{"formula": "oxygen vacancy in amorphous Ga–Zn–O (Ga:Zn = 1:1)", "case": "mean of the samples", "xc": "DFT (r2SCAN)", "remark": "a learned potential made the glass; not checked against measurements", "long-range migration enthalpy Em from the ground-state site, q = +2 [eV]": 1.76}
{"formula": "interstitial H in amorphous Ga-Zn-O with an Ga/Zn atomic ratio of 5/1", "case": "realization no. 1 of the 174-atom cell", "xc": "HSE06 (relaxed in HSE06)", "remark": "a learned potential made the glass; the activation energy is too high, to judge by measurements", "long-range migration enthalpy Em from the ground-state site, q = +1 [eV]": 1.41}
{"formula": "interstitial H in amorphous In-Zn-O with an In/Zn atomic ratio of 1/3", "case": "realization no. 4 of the 153-atom cell", "xc": "DFT (r2SCAN)", "remark": "a learned potential made the glass; the activation energy is too high, to judge by measurements", "long-range migration enthalpy Em from the ground-state site, q = +1 [eV]": 1.06}
{"formula": "interstitial H in amorphous In-Zn oxide (In:Zn = 5:1)", "case": "174-atom sample no. 3", "xc": "DD-PBE0", "remark": "a learned potential made the glass; the activation energy is too high, to judge by measurements; corrected for the glass's own relaxation", "long-range migration enthalpy Em from the ground-state site, q = +1 [eV]": 1.18}
{"formula": "oxygen vacancy in amorphous indium–gallium–zinc oxide (In:Ga:Zn atomic ratio 5:1:3)", "case": "mean of the samples", "xc": "DD-PBE0", "remark": "a learned potential made the glass; not checked against measurements", "long-range migration enthalpy Em from the ground-state site, q = +2 [eV]": 1.42}
{"formula": "a-In-Ga-Zn-O (In:Ga:Zn = 3:2:1) containing an H_i defect", "case": "realization no. 1 of the 174-atom cell", "xc": "HISS", "remark": "a learned potential made the glass; the activation energy is too high, to judge by measurements", "long-range migration enthalpy Em from the ground-state site, q = +1 [eV]": 1.46}
{"formula": "oxygen vacancy in amorphous indium–gallium–zinc oxide (In:Ga:Zn atomic ratio 2:3:1)", "case": "realization no. 1 of the 174-atom cell", "xc": "hybrid DFT (HSE06)", "remark": "a learned potential made the glass; not checked against measurements", "long-range migration enthalpy Em from the ground-state site, q = +2 [eV]": 1.68}
{"formula": "an O vacancy in amorphous Ga-Zn oxide (Ga:Zn = 2:1)", "case": "168-atom sample no. 6", "xc": "HSE06 (relaxed in HSE06)", "remark": "a learned potential made the glass; not checked against measurements", "long-range migration enthalpy Em from the ground-state site, q = +2 [eV]": 1.24}
{"formula": "H at an interstitial site in a-Ga2O3", "case": "mean of the samples", "xc": "HSE06 (relaxed in HSE06)", "remark": "a learned potential made the glass; the activation energy is too high, to judge by measurements", "long-range migration enthalpy Em from the ground-state site, q = +1 [eV]": 1.38}
{"formula": "interstitial H in amorphous InGaZnO4", "case": "168-atom sample no. 7", "xc": "HSE06 (relaxed in HSE06)", "remark": "a learned potential made the glass; the activation energy is too high, to judge by measurements", "long-range migration enthalpy Em from the ground-state site, q = +1 [eV]": 1.23}
{"formula": "an O vacancy in amorphous In-Ga-Zn oxide (In:Ga:Zn = 1:4:1)", "case": "174-atom sample no. 6", "xc": "DFT (r2SCAN)", "remark": "a learned potential made the glass; not checked against measurements", "long-range migration enthalpy Em from the ground-state site, q = +2 [eV]": 1.59}
{"formula": "oxygen vacancy in amorphous indium–gallium–zinc oxide (In:Ga:Zn atomic ratio 2:1:2)", "case": "realization no. 4 of the 161-atom cell", "xc": "HSE06 (relaxed in HSE06)", "remark": "a learned potential made the glass; not checked against measurements; corrected for the glass's own relaxation", "long-range migration enthalpy Em from the ground-state site, q = +2 [eV]": 1.45}
{"formula": "oxygen vacancy in amorphous In–Zn–O (In:Zn = 1:2)", "case": "realization no. 4 of the 156-atom cell", "xc": "HSE06 (relaxed in HSE06)", "remark": "a learned potential made the glass; not checked against measurements", "long-range migration enthalpy Em from the ground-state site, q = +2 [eV]": 1.10}
{"formula": "an O vacancy in amorphous In-Ga-Zn oxide (In:Ga:Zn = 5:1:6)", "case": "162-atom sample no. 7", "xc": "HISS", "remark": "a learned potential made the glass; not checked against measurements; the highest saddle's energy is only estimated; corrected for the glass's own relaxation", "long-range migration enthalpy Em from the ground-state site, q = +2 [eV]": 1.36}
{"formula": "an O vacancy in amorphous Ga-Zn oxide (Ga:Zn = 1:2)", "case": "156-atom sample no. 3", "xc": "hybrid DFT (HSE06)", "remark": "a learned potential made the glass; not checked against measurements; corrected for the glass's own relaxation", "long-range migration enthalpy Em from the ground-state site, q = +2 [eV]": 1.32}
{"formula": "an O vacancy in amorphous In-Ga-Zn oxide (In:Ga:Zn = 3:1:1)", "case": "168-atom sample no. 3", "xc": "DD-PBE0", "remark": "a learned potential made the glass; not checked against measurements; the highest saddle's energy is only estimated", "long-range migration enthalpy Em from the ground-state site, q = +2 [eV]": 1.51}
{"formula": "oxygen vacancy in amorphous In–Ga–O (In:Ga = 3:1)", "case": "realization no. 4 of the 180-atom cell", "xc": "HSE06 (relaxed in HSE06)", "remark": "a learned potential made the glass; not checked against measurements; the highest saddle's energy is only estimated; corrected for the glass's own relaxation; a lower path may be missing", "long-range migration enthalpy Em from the ground-state site, q = +2 [eV]": 1.09}
{"formula": "a-In-Ga-Zn-O (In:Ga:Zn = 4:2:3) containing an H_i defect", "case": "mean of the samples", "xc": "hybrid DFT (HSE06)", "remark": "a learned potential made the glass; the activation energy is too high, to judge by measurements", "long-range migration enthalpy Em from the ground-state site, q = +1 [eV]": 1.50}
{"formula": "a-In-Ga-Zn-O (In:Ga:Zn = 4:1:1) containing an H_i defect", "case": "realization no. 4 of the 174-atom cell", "xc": "HSE06 (relaxed in HSE06)", "remark": "a learned potential made the glass; the activation energy is too high, to judge by measurements", "long-range migration enthalpy Em from the ground-state site, q = +1 [eV]": 1.45}
{"formula": "interstitial H in amorphous In-Ga-Zn oxide (In:Ga:Zn = 1:3:6)", "case": "154-atom sample no. 5", "xc": "DD-PBE0", "remark": "a learned potential made the glass; the activation energy is too high, to judge by measurements; the highest saddle's energy is only estimated", "long-range migration enthalpy Em from the ground-state site, q = +1 [eV]": 1.37}
{"formula": "interstitial H in amorphous In-Ga-Zn oxide (In:Ga:Zn = 10:1:1)", "case": "177-atom sample no. 2", "xc": "DD-PBE0", "remark": "a learned potential made the glass; the activation energy is too high, to judge by measurements", "long-range migration enthalpy Em from the ground-state site, q = +1 [eV]": 1.72}
{"formula": "interstitial H in amorphous In-Ga-O with an In/Ga atomic ratio of 1/5", "case": "realization no. 4 of the 180-atom cell", "xc": "HISS", "remark": "a learned potential made the glass; the activation energy is too high, to judge by measurements", "long-range migration enthalpy Em from the ground-state site, q = +1 [eV]": 1.54}
{"formula": "oxygen vacancy in amorphous In–Zn–O (In:Zn = 2:1)", "case": "realization no. 6 of the 168-atom cell", "xc": "DD-PBE0", "remark": "a learned potential made the glass; not checked against measurements", "long-range migration enthalpy Em from the ground-state site, q = +2 [eV]": 0.92}
{"formula": "H at an interstitial site in a-In2O3", "case": "realization no. 4 of the 180-atom cell", "xc": "HSE06 (relaxed in HSE06)", "remark": "a learned potential made the glass; the activation energy is too high, to judge by measurements", "long-range migration enthalpy Em from the ground-state site, q = +1 [eV]": 1.34}